Relaxed structures from a DFT study of Mg on Al's site at the Al core of the 90° Shockley partial in AlAs (F-43m)

They can include metastable forms and reference structures, such as a clean host or a free molecule. Learned potentials proposed many of the starting structures, and made any amorphous part.

The defect in the dipole's cell (Al287As288Mg, net moment 1 μB), relaxed in r2SCAN:
576
Lattice="19.6482 -19.728 0.0167 22.0094 19.728 -0.0284 0 0 16.0645" pbc="T T T"
As 15.683 -13.56 0.009
Al 18.009 -12.733 0.009
As 10.994 -10.262 0.025
As 17.981 -10.271 0.008
Al 20.303 -9.449 0.006
As 20.345 -6.987 0.007
As 27.231 -6.997 0.002
Al 22.662 -6.159 0.003
Al 29.54 -6.215 0.023
Al 8.593 -6.105 0.024
As 8.442 -3.68 0.034
As 22.8 -3.695 0.001
As 29.607 -3.746 0.019
Al 3.813 -2.87 0.011
Al 18.214 -2.877 0.001
As 3.468 -0.413 0.042
As 35.475 2.833 0.009
As 21.193 2.872 -0.004
Al 16.684 3.749 0.002
Al 23.521 3.711 -0.006
Al 37.802 3.708 -0.016
As 30.654 6.12 0.04
As 16.754 6.193 0.009
As 23.632 6.168 0
Al 19.05 6.998 0.003
Al 25.962 6.984 0.006
Al 32.991 6.98 0.005
As 12.156 9.429 -0.009
As 25.994 9.444 0.002
As 19.067 9.451 0.008
Al 14.46 10.218 0.03
Al 21.368 10.281 -0.002
Al 28.321 10.271 0.014
As 21.324 12.741 -0.007
As 28.292 12.727 -0.002
Al 16.722 13.481 -0.002
Al 23.632 13.566 -0.01
As 23.508 16.027 -0.025
Al 18.884 16.827 -0.024
Al 7.898 0.481 0.059
Al 30.636 3.639 0.1
As 14.431 12.664 0.075
Al 31.923 -3.019 0.231
Al 13.963 0.587 0.251
As 32.477 -0.61 0.745
Al 11.62 0.614 1.346
As 34.78 -0.617 1.749
As 12.362 -3.635 1.945
As 28.851 -0.471 1.944
Al 24.369 0.43 1.935
As 10.974 2.947 1.929
As 16.98 -16.846 2.01
Al 19.294 -16.016 2.013
As 19.176 -13.559 2.013
As 26.059 -13.505 1.995
Al 14.482 -12.76 2.019
Al 21.487 -12.736 2.012
As 14.48 -10.282 2.015
As 21.454 -10.277 2.01
As 28.337 -10.266 1.999
Al 30.653 -9.521 2.012
Al 9.834 -9.385 2.035
Al 16.815 -9.448 2.018
Al 23.758 -9.446 2.01
As 30.645 -7.087 2.016
As 16.862 -6.98 2.023
As 23.792 -6.989 2.009
As 9.857 -6.897 2.019
Al 19.197 -6.16 2.017
Al 26.099 -6.181 2.007
Al 12.232 -6.073 1.987
As 5 -3.673 2.041
As 19.341 -3.697 2.021
As 26.2 -3.719 2.002
Al 35.151 -3.049 2.017
Al 14.732 -2.857 2.023
Al 21.675 -2.861 2.005
Al 28.505 -2.931 2.017
Al 7.33 -2.813 2.044
As 22.019 -0.409 1.987
Al 17.534 0.399 2.035
Al 39.328 0.431 1.961
As 4.218 2.87 1.998
As 17.767 2.862 2.009
As 24.694 2.878 1.993
Al 34.2 3.591 2.02
Al 20.067 3.701 2.01
Al 27.06 3.684 2.003
Al 6.468 3.781 1.978
Al 13.241 3.798 1.974
As 34.151 6.085 2.003
As 13.3 6.234 2.006
As 20.178 6.16 2.011
As 27.143 6.152 2.01
Al 8.71 7.024 1.963
Al 15.608 6.988 2.016
Al 22.486 6.997 2.01
As 15.614 9.432 2.033
As 29.52 9.45 2.022
As 22.52 9.459 2.008
Al 17.91 10.251 2.016
Al 24.838 10.287 2.008
As 17.868 12.706 2.017
As 24.807 12.75 2.002
Al 20.158 13.546 2.002
Al 27.13 13.591 2.003
As 20.036 16.005 1.986
Al 22.323 16.847 1.982
As 21.999 19.304 1.969
Al 32.935 -6.308 2.125
As 15.266 -0.441 2.065
Al 4.638 0.422 2.053
Al 29.489 6.967 2.051
As 7.001 -0.349 2.17
As 31.766 2.785 2.155
As 32.892 -3.871 2.267
Al 31.08 0.416 2.478
As 11.789 -0.397 3.659
Al 11.243 -2.789 3.928
As 38.119 -0.425 3.912
Al 27.7 0.419 3.899
Al 35.741 0.418 3.884
Al 9.863 3.795 3.948
As 20.438 -16.854 4.022
Al 22.737 -16.023 4.025
As 15.681 -13.568 4.022
As 22.628 -13.567 4.02
Al 18.008 -12.741 4.021
Al 24.922 -12.732 4.018
As 10.995 -10.276 4.035
As 17.984 -10.28 4.021
As 24.884 -10.283 4.017
Al 20.305 -9.456 4.019
Al 27.186 -9.488 4.009
Al 13.328 -9.419 4.028
As 20.349 -6.995 4.019
As 27.187 -7.049 4.015
As 13.359 -6.945 4.019
Al 29.502 -6.338 4.024
Al 22.662 -6.162 4.016
Al 15.711 -6.132 4.037
Al 8.694 -6.003 4.026
As 29.495 -3.918 4.008
As 36.283 -3.775 4.048
As 22.793 -3.702 4.012
As 8.722 -3.488 4.025
Al 3.774 -2.88 4.03
Al 18.211 -2.86 4.038
Al 25.108 -2.876 4.006
As 3.43 -0.425 4.009
As 25.399 -0.419 3.978
Al 1.117 0.421 3.994
Al 14.081 0.383 4.031
Al 20.916 0.42 4.03
As 28.213 2.841 4.034
As 14.326 2.859 3.964
As 21.21 2.874 4.014
As 35.454 2.859 4.008
As 7.563 3.018 3.991
Al 16.623 3.682 4.007
Al 23.537 3.711 4.005
Al 37.798 3.7 3.984
As 16.723 6.143 4.022
As 9.856 6.239 3.96
As 23.65 6.175 4.012
Al 12.157 7.016 4.008
Al 19.025 6.968 4.017
Al 25.979 7.003 4.014
Al 32.992 6.965 4.019
As 19.053 9.426 4.02
As 12.151 9.453 4.018
As 26.025 9.474 4.012
Al 14.466 10.205 4.048
Al 21.354 10.265 4.016
Al 28.357 10.324 4.02
As 21.313 12.725 4.01
As 28.365 12.809 4.005
Al 16.722 13.496 4.033
Al 23.619 13.553 4.006
As 23.482 16.011 3.998
Al 18.88 16.848 3.985
As 15.848 -3.667 4.064
As 18.578 -0.413 4.084
As 30.649 6.111 4.083
As 14.449 12.642 4.091
Al 30.622 3.631 4.151
Al 31.704 -3.043 4.269
Al 8.034 0.612 4.252
As 31.189 -0.624 4.803
Al 10.361 0.599 5.356
As 28.878 -0.617 5.78
As 34.808 -0.482 5.924
Al 39.298 0.418 5.934
As 10.978 2.933 5.926
As 16.958 -16.856 6.023
Al 19.279 -16.027 6.029
As 19.167 -13.568 6.031
As 26.062 -13.521 6.035
Al 14.518 -12.729 6.035
Al 21.479 -12.745 6.029
As 14.501 -10.265 6.03
As 21.446 -10.286 6.029
As 28.337 -10.269 6.017
Al 23.751 -9.457 6.024
Al 30.648 -9.502 6.042
Al 9.835 -9.4 6.041
Al 16.833 -9.445 6.031
As 16.881 -6.986 6.03
As 23.778 -7.003 6.026
As 9.846 -6.909 6.036
Al 19.213 -6.163 6.03
Al 26.086 -6.211 6.025
Al 12.2 -6.066 6.026
As 26.163 -3.759 6.022
As 5.008 -3.703 6.021
As 19.361 -3.706 6.033
As 12.257 -3.576 6.041
Al 28.47 -3.037 6.005
Al 21.691 -2.865 6.027
Al 35.125 -2.946 6.037
Al 7.33 -2.819 6.013
As 22.032 -0.416 6.034
Al 4.47 0.412 6.049
Al 24.351 0.442 6.008
As 4.215 2.874 6.019
As 17.744 2.861 6.021
As 24.679 2.889 6.022
Al 13.266 3.723 5.976
Al 20.059 3.691 6.017
Al 27.031 3.708 6.02
Al 6.485 3.758 6.02
As 13.291 6.176 6.001
As 20.172 6.154 6.024
As 27.134 6.17 6.029
As 34.199 6.161 6.026
Al 8.712 7.015 5.976
Al 15.594 6.967 6.03
Al 22.484 6.988 6.019
As 22.519 9.45 6.021
As 29.514 9.466 6.036
Al 17.908 10.233 6.029
Al 24.837 10.276 6.019
As 17.875 12.685 6.029
As 24.802 12.737 6.012
Al 20.157 13.548 6.016
Al 27.124 13.568 6.007
As 20.031 16.012 5.999
Al 22.319 16.852 6.001
As 21.998 19.312 5.969
As 30.642 -7.063 6.053
Al 32.944 -6.301 6.11
Al 14.672 -2.804 6.068
As 6.739 -0.418 6.081
Al 17.369 0.413 6.075
Al 34.276 3.699 6.051
Al 29.476 6.989 6.066
As 15.609 9.415 6.053
As 32.909 -3.86 6.197
As 14.982 -0.352 6.186
As 31.944 2.835 6.174
Al 32.596 0.457 6.488
As 10.217 -0.408 7.66
Al 10.845 -2.79 7.938
Al 27.942 0.424 7.916
Al 35.961 0.398 7.887
Al 9.881 3.779 7.928
As 20.435 -16.856 8.039
Al 22.734 -16.023 8.038
As 15.685 -13.567 8.043
As 22.633 -13.563 8.038
Al 18.01 -12.738 8.042
Al 24.922 -12.703 8.03
As 17.985 -10.277 8.041
As 24.899 -10.252 8.033
Al 20.306 -9.453 8.038
Al 27.207 -9.451 8.023
Al 13.33 -9.427 8.037
As 13.372 -6.952 8.018
As 20.351 -6.991 8.04
As 27.231 -6.997 8.034
Al 15.724 -6.152 8.036
Al 22.667 -6.159 8.036
Al 8.619 -6.129 8.048
As 36.273 -3.8 8.025
As 8.522 -3.671 8.044
As 15.86 -3.693 8.034
As 22.809 -3.696 8.034
Al 3.816 -2.872 8.037
Al 18.218 -2.873 8.038
Al 25.126 -2.862 8.025
As 18.56 -0.426 8.041
As 25.562 -0.414 7.954
As 38.262 -0.437 7.973
Al 1.095 0.414 8.039
Al 7.932 0.405 8.027
Al 20.885 0.422 8.022
As 35.473 2.831 8.042
As 7.631 2.878 7.996
As 21.192 2.873 8.031
As 28.244 2.863 8.006
As 14.401 3.007 8.013
Al 23.522 3.714 8.028
Al 37.801 3.703 8.017
Al 16.686 3.751 8.031
As 9.852 6.22 7.976
As 16.753 6.194 8.04
As 23.635 6.172 8.033
Al 12.161 6.985 8.006
Al 19.05 6.998 8.034
Al 25.965 6.99 8.039
Al 32.992 6.976 8.037
As 12.155 9.424 8.02
As 19.067 9.451 8.039
As 26.002 9.453 8.034
Al 21.368 10.28 8.03
Al 28.331 10.281 8.045
As 21.323 12.74 8.025
As 28.303 12.745 8.026
Al 16.72 13.479 8.03
Al 23.632 13.564 8.02
As 23.511 16.024 8.007
Al 18.878 16.826 8.01
As 10.993 -10.264 8.056
Al 29.54 -6.216 8.055
As 29.607 -3.747 8.051
As 3.431 -0.423 8.088
Al 30.636 3.639 8.132
As 30.654 6.12 8.072
Al 14.458 10.215 8.06
As 14.429 12.662 8.107
Al 31.923 -3.019 8.263
Al 13.966 0.608 8.284
As 32.477 -0.611 8.776
Al 11.626 0.627 9.367
As 34.778 -0.618 9.783
As 12.256 -3.561 9.892
As 10.974 2.957 9.929
As 16.978 -16.847 10.045
Al 19.292 -16.016 10.047
As 19.176 -13.561 10.047
As 26.069 -13.53 10.023
Al 14.483 -12.767 10.05
Al 21.485 -12.736 10.043
As 14.484 -10.29 10.043
As 21.455 -10.278 10.044
As 28.336 -10.269 10.027
Al 16.819 -9.453 10.048
Al 30.653 -9.523 10.04
Al 23.759 -9.446 10.042
As 30.644 -7.089 10.048
As 23.794 -6.99 10.042
Al 19.203 -6.164 10.046
Al 26.101 -6.182 10.039
Al 12.2 -6.055 9.996
As 19.354 -3.702 10.046
As 26.203 -3.72 10.035
Al 21.685 -2.861 10.035
Al 14.707 -2.832 10.025
As 28.852 -0.472 9.975
As 22.022 -0.409 10.021
Al 24.371 0.431 9.968
Al 39.32 0.43 9.999
As 4.233 2.87 10.027
As 17.758 2.864 10.043
As 24.695 2.879 10.026
Al 6.497 3.749 9.977
Al 20.064 3.7 10.044
Al 27.061 3.685 10.036
Al 13.243 3.806 9.995
As 34.15 6.084 10.036
As 13.297 6.239 10.034
As 20.176 6.16 10.043
As 27.143 6.153 10.042
Al 8.712 7.021 9.979
Al 15.608 6.988 10.047
Al 22.485 6.997 10.042
As 22.522 9.459 10.04
Al 17.909 10.251 10.048
Al 24.84 10.287 10.041
As 17.867 12.705 10.049
As 24.81 12.752 10.033
Al 20.157 13.544 10.034
Al 27.135 13.586 10.038
As 20.033 16.004 10.017
Al 22.32 16.845 10.011
As 21.988 19.301 10.013
Al 9.835 -9.396 10.069
As 16.869 -6.986 10.051
As 9.847 -6.905 10.058
As 5.029 -3.676 10.056
Al 35.149 -3.05 10.051
Al 28.507 -2.931 10.05
Al 7.366 -2.829 10.095
As 15.22 -0.424 10.123
Al 4.622 0.422 10.069
Al 17.512 0.404 10.082
Al 34.198 3.59 10.053
Al 29.488 6.967 10.083
As 15.613 9.432 10.065
As 29.518 9.452 10.055
Al 32.934 -6.309 10.156
As 7.011 -0.369 10.158
As 31.766 2.785 10.187
As 32.89 -3.872 10.299
Al 31.081 0.415 10.51
As 11.642 -0.357 11.723
As 38.115 -0.426 11.949
Al 27.703 0.419 11.931
Al 35.738 0.418 11.919
Al 9.894 3.823 11.947
Al 24.925 -12.735 12.039
As 24.886 -10.286 12.046
Al 27.188 -9.49 12.04
Al 13.326 -9.412 12.04
As 27.188 -7.051 12.048
As 13.354 -6.934 12.017
Al 22.663 -6.162 12.047
As 29.495 -3.919 12.042
As 22.795 -3.702 12.044
Al 18.211 -2.862 12.048
Al 25.109 -2.876 12.039
Al 11.207 -2.791 11.98
As 3.444 -0.425 12.039
As 25.402 -0.42 12.009
Al 1.123 0.422 12.025
As 14.309 2.869 11.997
As 21.207 2.873 12.046
As 35.453 2.86 12.041
As 7.599 3.03 12.028
Al 16.617 3.682 12.043
Al 23.536 3.711 12.037
Al 37.797 3.7 12.018
As 23.649 6.174 12.044
As 9.856 6.257 11.987
Al 12.162 7.023 12.039
Al 19.022 6.968 12.05
Al 25.978 7.002 12.048
As 12.151 9.458 12.05
As 26.023 9.473 12.046
Al 21.355 10.265 12.048
As 21.314 12.726 12.041
As 28.36 12.805 12.044
Al 23.621 13.554 12.038
As 23.488 16.013 12.02
Al 18.88 16.848 12.017
As 20.445 -16.853 12.052
Al 22.743 -16.019 12.051
As 15.68 -13.569 12.055
As 22.63 -13.565 12.05
Al 18.007 -12.741 12.053
As 10.994 -10.273 12.071
As 17.984 -10.281 12.053
Al 20.304 -9.456 12.051
As 20.35 -6.996 12.051
Al 29.502 -6.339 12.056
Al 15.709 -6.132 12.055
Al 8.691 -6.021 12.077
As 36.283 -3.775 12.08
As 15.847 -3.668 12.051
As 8.711 -3.508 12.082
Al 3.784 -2.882 12.051
As 18.573 -0.415 12.114
Al 14.013 0.404 12.085
Al 20.914 0.42 12.06
As 28.214 2.842 12.065
As 16.718 6.143 12.054
As 30.649 6.112 12.115
Al 32.992 6.966 12.052
As 19.053 9.426 12.051
Al 14.467 10.207 12.08
Al 28.356 10.32 12.057
As 14.449 12.643 12.124
Al 16.723 13.496 12.065
Al 7.926 0.629 12.218
Al 30.622 3.631 12.183
Al 31.704 -3.043 12.303
As 31.189 -0.624 12.835
Al 10.485 0.674 13.605
As 28.877 -0.617 13.812
As 28.339 -10.267 14.05
Al 12.219 -6.054 14.035
As 4.99 -3.697 14.047
As 12.332 -3.604 13.987
Al 28.469 -3.038 14.038
As 34.806 -0.482 13.958
Al 24.352 0.441 14.037
Al 39.303 0.42 13.966
As 4.223 2.881 14.045
As 10.971 3.025 13.966
Al 13.29 3.745 14.024
Al 20.055 3.69 14.049
As 13.292 6.193 14.039
Al 8.717 7.018 14.015
As 24.801 12.739 14.044
Al 20.16 13.55 14.047
Al 27.123 13.571 14.049
As 20.036 16.014 14.028
Al 22.326 16.854 14.029
As 22.006 19.313 14
As 16.96 -16.854 14.055
Al 19.281 -16.025 14.059
As 19.167 -13.567 14.063
As 26.064 -13.51 14.059
Al 14.516 -12.722 14.063
Al 21.479 -12.743 14.061
As 14.496 -10.256 14.052
As 21.446 -10.285 14.061
Al 23.75 -9.456 14.053
Al 30.65 -9.5 14.077
Al 9.835 -9.388 14.079
Al 16.829 -9.441 14.059
As 30.643 -7.062 14.086
As 16.876 -6.981 14.055
As 23.777 -7.003 14.058
As 9.853 -6.899 14.084
Al 32.945 -6.3 14.143
Al 19.208 -6.162 14.057
Al 26.085 -6.212 14.058
As 26.162 -3.76 14.056
As 19.352 -3.705 14.054
Al 7.32 -2.854 14.086
Al 21.684 -2.867 14.055
Al 35.126 -2.946 14.07
Al 14.684 -2.829 14.064
As 6.809 -0.41 14.118
As 22.036 -0.418 14.06
Al 4.507 0.424 14.06
Al 17.356 0.41 14.1
As 17.738 2.858 14.053
As 24.679 2.888 14.052
Al 27.032 3.707 14.051
Al 34.276 3.701 14.084
Al 6.485 3.775 14.065
As 20.17 6.153 14.056
As 27.134 6.169 14.062
As 34.198 6.163 14.059
Al 15.599 6.974 14.066
Al 22.482 6.987 14.052
Al 29.477 6.989 14.098
As 15.611 9.421 14.086
As 22.517 9.449 14.053
As 29.515 9.466 14.07
Al 17.91 10.236 14.061
Al 24.836 10.276 14.053
As 17.877 12.687 14.061
As 32.91 -3.859 14.23
As 14.966 -0.365 14.203
As 31.944 2.836 14.206
Al 32.595 0.458 14.521
As 10.118 -0.359 15.761
Al 27.941 0.424 15.948
Al 35.963 0.399 15.918
As 13.373 -6.956 16.042
Mg 10.891 -2.826 16
As 25.56 -0.415 15.986
As 38.265 -0.436 16.003
Al 20.889 0.42 16.046
As 28.244 2.863 16.038
Al 9.872 3.793 16.013
As 9.852 6.231 16.021
As 20.438 -16.856 16.067
Al 22.735 -16.022 16.072
As 22.634 -13.561 16.068
Al 24.92 -12.695 16.061
As 24.898 -10.247 16.062
Al 27.208 -9.451 16.058
Al 13.331 -9.422 16.064
Al 15.72 -6.147 16.065
As 36.277 -3.798 16.057
As 15.863 -3.692 16.06
Al 25.119 -2.862 16.057
As 18.57 -0.43 16.055
Al 1.12 0.416 16.061
As 7.605 2.934 16.053
As 14.402 2.995 16.054
Al 12.163 6.991 16.05
